{"compound": "aqueous cleavage of the Hf-O bond of Hf(OH)3-OTi(OH)3 (a cluster model of doped or mixed HfO2) by HF2⁻", "system": "pathway other than the lowest located, new ligand first coordinates at the metal center, 3 additional waters treated explicitly, 1 molar etchant", "method": "r²SCAN-D4/SMD//B3LYP-D4", "remark": "this method missed its lab check; the vibrations don't confirm a saddle; the metal has fewer neighbors than in many solids, so may react far more easily than its film; the metal may hold too few waters; ωB97M-V's barriers on metals are below measured ones; forms with a further bridge, which can be much lower, were left out", "Gibbs free energy barrier at 25 °C (largest rise from the reactants or any preceding minimum) [kJ mol⁻¹]": 79.3}
{"compound": "amorphous Si3N4 with 4.3×10¹⁴ cm⁻² NH2 and 4.3×10¹⁴ cm⁻² NH", "system": "reaction N-H* + SiH3Cl → N-SiH2Cl* + H2, 1.16 nm² supercell, gas pressure 10 Pa", "method": "transition-state theory on HSE06-D3(BJ)//r²SCAN+rVV10", "remark": "r2SCAN+rVV10 missed its lab check on sticking probabilities; its edge-sharing tetrahedra may be unusually reactive; one patch of a glass that a learned potential made; other bonds change too; the slab has a lower form; with estimated vibrations", "common logarithm of the forward reaction rate coefficient (per second, from the adsorbed state) at 250 °C": -1.3}
{"compound": "ion-pair production in the gas phase (e + CH2Cl2 → CH2Cl⁺ + Cl⁻ + e)", "method": "B2GP-PLYP-D3(BJ)//ωB97X-D3(BJ)", "remark": "not checked against measurements", "thermodynamic threshold energy at 0 K [eV]": 8.45}
{"compound": "pristine W(110) compared with an amorphous Si3N4 surface carrying 4.3 NH2 and 4.3 NH groups per nm²", "system": "initial uptake of Hf(NO3)4 after the inhibitor acetylacetone (enol) (100 Pa; a layer with a one-molecule gap in each cell wherever it stays), precursor pressure of 10 Pa", "method": "transition-state theory on rev-vdW-DF2//r²SCAN+rVV10 (no better than guessing on published processes)", "remark": "this method missed its lab check on sticking probabilities; first steps on ideal surfaces, not a film's selectivity; one patch of a glass that a learned potential made; the slab has a lower form; this approach missed its lab check on selectivity; uptake on Si3N4 may be too high; uptake on W(110) may be too high", "orders of magnitude by which uptake on W(110) is faster than on Si3N4 at 250 °C": 2.7, "orders of magnitude by which uptake on W(110) is faster than on Si3N4 at 350 °C": 3.4}
{"compound": "Al(C2H5)Cl(a) → AlCl(a) + C2H5(a), NiAl(110), Al/Ni termination", "method": "harmonic transition-state theory on optB88-vdW//rev-vdW-DF2", "remark": "the same calculation in rev-vdW-DF2 missed its lab check on barriers", "log10(k1/s⁻¹), forward step, T = 200 °C": 4.5, "log10(k1/s⁻¹), forward step, T = 300 °C": 5.8, "log10(k1/s⁻¹), forward step, T = 400 °C": 6.8, "300 °C reverse rate constant per site at unit coverages, log10(k/s⁻¹)": 10.6}
{"compound": "Si-Si scission by NH3(aq) (Si model cluster: SiH2(SiH3)-SiH3)", "system": "direct mechanism with no adduct intermediate, 3 additional explicit waters, etchant concentration 1 mol/L", "method": "PBE0-D3(BJ)/SMD//B3LYP-D4", "remark": "this method missed its lab check", "Gibbs free energy barrier at 25 °C (largest rise from the reactants or any preceding minimum) [kJ mol⁻¹]": 145.7, "log10 of the Eyring rate constant per bond (s⁻¹) at 25 °C and 1 M etchant": -12.7}
{"compound": "magnesium metal (Mg)", "space_group": "I4/mmm, #139", "system": "r²SCAN geometry", "method": "HSE06 + Boltzmann transport with a constant mean free path", "remark": "the same calculation in r2SCAN missed its lab check; in the main functional it relaxed into a higher symmetry; the lattice has imaginary phonons at 295 K in one or more functionals", "ordinary RH at 295 K (H ∥ a, low-field limit, negative if electron-like) [×10⁻¹⁰ m³/C]": -0.337, "ordinary weak-field Hall coefficient at 295 K with the field along the c axis (negative for electron-like carriers) [×10⁻¹⁰ m³/C]": -0.340, "ordinary Hall coefficient R0 in the weak-field limit at 295 K, averaged over directions (negative for electron-like carriers) [×10⁻¹⁰ m³/C]": -0.338}
{"compound": "unsupported ultrathin film of alpha-phase Al2O3 (corundum, R-3c) consisting of 8 cation layers parallel to (0001)", "system": "planes indexed using lattice constants 4.8, 4.8, 13.0 Å, surface oxygen replaced by NH, 1 on each face of the 20 Å² cell", "method": "LDA on r²SCAN+rVV10 geometries", "remark": "not checked against measurements; sensitive to the arrangement of H", "abs. face-to-face vacuum-level offset [eV]": 0.00}